First-principles data

[r2SCAN+rVV10] substrate-free ZrO2 film with a thickness of 6 cation layers, cut parallel to the (111) plane of the polar Pca21 crystal, polar axis c, with 1 × (OH⁻ added on the positive face and H⁺ added on the negative face), doped with 1 Al for Zr and 1 interstitial H per 46 Å² cell, dopants in the middle layers (remark: not checked against measurements): ECN_av(Al) = 5.9, mean aluminum bond length ⟨d⟩ = 1.943 Å, average Bader effective charge of Al = 2.52 e, min. Al–H dist. = 2.17 Å, average bond vector change in regions remote from the dopants = 0.02 Å